Computed values

We ran PET-OMAD-S (machine-learned potential) on Mg3 Se5 Te1 Zn3 [P3m1, trigonal] and found that its V/N is 25.2 Å³ per atom. When Al3InP2Sb2 [Cm] is calculated with r2SCAN+SOC, the V/N is 25.8 Å³ per atom. We ran HSE06 on Ca1 Cl4 Cs2 [I4/mmm, tetragonal] and found that its ΔEf is -2.35 eV per atom. When Pd1 V1 [P4/mmm, tetragonal] is calculated with r2SCAN+SOC, the DOS within ~0.2 eV of EF is 0.887 states/eV per atom, the average Fermi velocity is 4.046 10⁵ m/s, the isotropically averaged Drude plasma energy is 5.627 eV, the bare in-plane plasma frequency ωp,ab is 5.641 eV, the free-carrier plasma energy in the c direction is 5.599 eV and the ρ × λ (directional average) is 7.211 10⁻¹⁶ Ω m². We ran PBEsol+D3(BJ)+SOC on SrLa2S2H4 [I4/mmm] and found that its minimum optical phonon frequency ω_min at the Γ point (imaginary modes negative) is 76.02 1/cm. We ran OFR2 on MnSiO3 [R-3] (+1.6% biaxial strain in the (0001) plane, other dimensions held) and found that its calculated lowest direct band-gap energy E_dir is 2.757 eV. When Be3 Hg1 Te4 [P-43m, cubic] (under biaxial strain of -3% in the (110) plane) is calculated with r²SCAN, the V/N is 24.6 Å³ per atom. We ran PBEsol on As1 P1 S4 Y6 [C2/m, monoclinic] and found that its DOS within ~0.4 eV of EF is 0.364 states/eV per atom, its G_VRH is 57.32 GPa, its Young's modulus E in the Hill approximation is 143.5 GPa, its maximum phonon frequency at Γ (simulation cell) is 309.9 1/cm, its mixing enthalpy with respect to P-3m1 Y3AsS2 and P-3m1 Y3PS2 is 1.041 meV/atom and its ν (Hill average) is 0.252. We ran optB88-vdW on In3 Ru1 [P42/mnm, tetragonal] (shear strain of +3.6% between the [001] and [110] directions) and found that its calculated lowest direct band-gap energy E_dir is 0.538 eV. We ran r²SCAN on In1 Ni2 Ta1 [Fm-3m, cubic] (remark: without LO-TO splitting) and found that its highest optical phonon frequency at Γ is 198 1/cm. We ran SevenNet-l3i5 (machine-learned potential) on NaAuHPS4 [P1] and found that its bulk modulus B0 is 6 GPa. When Li3TaS4 [P-43m] is calculated with HSE06+BSE, the exciton binding energy (lowest direct state) is 2.128 eV and the optical gap (lowest bright exciton) is 2.728 eV.